{"compound": "PdBe₄Zn", "space_group": "R3m", "method": "r2SCAN", "density ρ [g/cm^3]": 5.72, "energy relative to the most stable decomposition products [meV per atom]": 134, "atomization energy per atom [eV/atom]": 3.65, "Fermi-level density of states [per eV per atom]": 0.17}